First-principles data

gas-phase dissociative ionization e⁻ + GeMeI2 → GeMeI⁺ + I + 2 e⁻ by B2GP-PLYP-D3(BJ)//ωB97X-D3(BJ) (remark: not checked against measurements) → minimum energy thermochemically required for the reaction at 0 K 9.90 eV
the gas-phase ion-pair formation e⁻ + SbH2(OMe) → SbH2⁻ + OCH3⁺ (rearranged) + e⁻ by r2SCAN-D4//ωB97X-D3(BJ) (remark: not checked against measurements) → minimum energy thermochemically required for the reaction at 0 K 8.67 eV
the gas-phase dissociative ionization e⁻ + CHBr → CBr + H⁺ + 2 e⁻ by PBE0-D3(BJ)//ωB97X-D3(BJ) (remark: a ground state's spin is unsure) → minimum energy thermochemically required for the reaction at 0 K 16.93 eV
gas-phase dissociative electron attachment e⁻ + Ru(CO)4(PMe3) → Ru(CO)4⁻ + PMe3 by r2SCAN-D4//ωB97X-D3(BJ) (remark: not checked against measurements) → minimum energy thermochemically required for the reaction at 0 K -0.11 eV
gas-phase dissociative ionization e⁻ + MoCp2(NH2)2 → MoCp2(NH2)⁺ + NH2 + 2 e⁻ by ωB97M-V//ωB97X-D3(BJ) (remark: not checked against measurements) → minimum energy thermochemically required for the reaction at 0 K 7.17 eV
gas-phase dissociative ionization e⁻ + SiMe2(iBu) → SiMe(iBu) + CH3⁺ + 2 e⁻ by B2GP-PLYP-D3(BJ)//ωB97X-D3(BJ) (remark: not checked against measurements) → minimum energy thermochemically required for the reaction at 0 K 12.45 eV
gas-phase dissociative ionization e⁻ + SiHMe(OEt) → SiHMe + OEt⁺ (rearranged) + 2 e⁻ by ωB97M-V//ωB97X-D3(BJ) (remark: not checked against measurements) → minimum energy thermochemically required for the reaction at 0 K 9.86 eV
gas-phase dissociative ionization e⁻ + BCl2(SMe) → BCl2 + SMe⁺ + 2 e⁻ by ωB97M-V//ωB97X-D3(BJ) (remark: not checked against measurements) → minimum energy thermochemically required for the reaction at 0 K 13.69 eV
gas-phase dissociative ionization e⁻ + ZrCp2Me → ZrCp2 + CH3⁺ + 2 e⁻ by ωB97M-V//ωB97X-D3(BJ) (remark: not checked against measurements) → minimum energy thermochemically required for the reaction at 0 K 12.69 eV
electron-induced loss of a singly charged hydrogen cation from gas-phase CF₃CHFCHF₂ leaving neutral CHF₂CFCF₃ and 2 free electrons, parent molecule: 1,1,1,2,3,3-hexafluoropropane by CCSD(T)//ωB97X-D3(BJ) → minimum energy thermochemically required for the reaction at 0 K 17.96 eV
SiH₃⁻ + As(SiH₃) fragmentation channel in DEA to gaseous As(SiH₃)₂ by r2SCAN-D4//ωB97X-D3(BJ) (remark: not checked against measurements) → minimum energy thermochemically required for the reaction at 0 K 1.32 eV
gas-phase dissociative ionization e⁻ + PH2(NEtMe) → PH(NEtMe) + H⁺ + 2 e⁻ by r2SCAN-D4//ωB97X-D3(BJ) (remark: not checked against measurements) → minimum energy thermochemically required for the reaction at 0 K 16.58 eV
gas-phase dissociative electron capture by [GaBr₃(py)] producing [GaBr₃]⁻ and neutral pyridine, py: pyridine by PBE0-D3(BJ)//ωB97X-D3(BJ) (remark: not checked against measurements) → minimum energy thermochemically required for the reaction at 0 K -0.65 eV
the gas-phase dissociative ionization e⁻ + CH2(SiCl3)2 → SiCl3CH2⁺ (rearranged) + SiCl3 + 2 e⁻, parent molecule: bis(trichlorosilyl)methane by ωB97M-V//ωB97X-D3(BJ) (remark: not checked against measurements) → minimum energy thermochemically required for the reaction at 0 K 12.57 eV
gas-phase dissociative ionization e⁻ + BMe3(NH3) → BMe2(NH3) + CH3⁺ + 2 e⁻ by B2GP-PLYP-D3(BJ)//ωB97X-D3(BJ) (remark: not checked against measurements) → minimum energy thermochemically required for the reaction at 0 K 13.83 eV
electron-attachment-induced fragmentation of vapor-phase SiH(NiPr₂) into Si(NiPr₂)⁻ and neutral H by PBE0-D3(BJ)//ωB97X-D3(BJ) (remark: not checked against measurements; a ground state's spin is unsure) → minimum energy thermochemically required for the reaction at 0 K 2.84 eV
the gas-phase dissociative ionization e⁻ + TaOI → TaI + O⁺ + 2 e⁻ by PBE0-D3(BJ)//ωB97X-D3(BJ) (remark: not checked against measurements; a ground state's spin is unsure) → minimum energy thermochemically required for the reaction at 0 K 21.95 eV
dissociative attachment process e + LaOBr → O⁻ + LaBr in the gas phase by r2SCAN-D4//ωB97X-D3(BJ) (remark: not checked against measurements; a ground state's spin is unsure) → minimum energy thermochemically required for the reaction at 0 K 6.19 eV
the gas-phase dissociative electron attachment e⁻ + AsF2Cl → AsFCl + F⁻ by CCSD(T)//ωB97X-D3(BJ) (remark: not checked against measurements) → minimum energy thermochemically required for the reaction at 0 K 1.45 eV
electron-induced heterolytic cleavage SiF₃Br → SiF₂Br⁺ + F⁻ in the gas phase by r2SCAN-D4//ωB97X-D3(BJ) (remark: not checked against measurements) → minimum energy thermochemically required for the reaction at 0 K 11.88 eV
I-atom loss on electron ionization of gaseous InCl₂I (products: InCl₂⁺ + I + 2 e⁻) by r2SCAN-D4//ωB97X-D3(BJ) (remark: not checked against measurements) → minimum energy thermochemically required for the reaction at 0 K 10.80 eV
dissociative attachment process e + SiHF₂Cl → H⁻ + SiF₂Cl in the gas phase by PBE0-D3(BJ)//ωB97X-D3(BJ) (remark: not checked against measurements) → minimum energy thermochemically required for the reaction at 0 K 3.33 eV
electron-induced loss of a singly charged oxygen cation from gas-phase ZrO(OH) leaving neutral Zr(OH) and 2 free electrons by CCSD(T)//ωB97X-D3(BJ) (remark: not checked against measurements) → minimum energy thermochemically required for the reaction at 0 K 21.15 eV
O-atom loss on electron ionization of gaseous SeO₂F₂ (products: SeOF₂⁺ + O + 2 e⁻) by r2SCAN-D4//ωB97X-D3(BJ) (remark: not checked against measurements) → minimum energy thermochemically required for the reaction at 0 K 14.01 eV
gas-phase dissociative electron attachment e⁻ + Ir(Me-amd)2 → Ir(Me-amd) + Me-amd⁻, Me-amd: N,N'-dimethylacetamidinato by ωB97M-V//ωB97X-D3(BJ) (remark: not checked against measurements) → minimum energy thermochemically required for the reaction at 0 K 3.32 eV
gas-phase ion-pair formation e⁻ + ZnEt2(NHMe2) → ZnEt(NHMe2)⁺ + C2H5⁻ + e⁻ by ωB97M-V//ωB97X-D3(BJ) (remark: not checked against measurements) → minimum energy thermochemically required for the reaction at 0 K 7.87 eV
the gas-phase dissociative electron attachment e⁻ + AlFI → AlI + F⁻ by CCSD(T)//ωB97X-D3(BJ) (remark: not checked against measurements) → minimum energy thermochemically required for the reaction at 0 K 1.37 eV
electron-induced heterolytic cleavage CCl₂BrI → CCl₂Br⁺ + I⁻ in the gas phase by B2GP-PLYP-D3(BJ)//ωB97X-D3(BJ) (remark: not checked against measurements) → minimum energy thermochemically required for the reaction at 0 K 6.63 eV
the gas-phase dissociative ionization e⁻ + SiF(OH) → Si(OH) + F⁺ + 2 e⁻ by CCSD(T)//ωB97X-D3(BJ) (remark: not checked against measurements) → minimum energy thermochemically required for the reaction at 0 K 23.86 eV
electron-attachment-induced fragmentation of vapor-phase Nb(O)H into NbH⁻ and neutral O by CCSD(T)//ωB97X-D3(BJ) (remark: not checked against measurements; some of this molecule's thresholds have a large triples correction; a ground state's spin is unsure) → minimum energy thermochemically required for the reaction at 0 K 6.92 eV
the gas-phase dissociative electron attachment e⁻ + MeNH2 → CH3⁻ + NH2, parent molecule: methylamine by CCSD(T)//ωB97X-D3(BJ) (remark: not checked against measurements) → minimum energy thermochemically required for the reaction at 0 K 3.47 eV
gas-phase dissociative ionization e⁻ + n-C3F7OCH3 → CH3OCFCF2CF3 + F⁺ + 2 e⁻, parent molecule: heptafluoropropyl methyl ether by B2GP-PLYP-D3(BJ)//ωB97X-D3(BJ) (remark: this method's mean absolute error is over its lab check's limit) → minimum energy thermochemically required for the reaction at 0 K 22.41 eV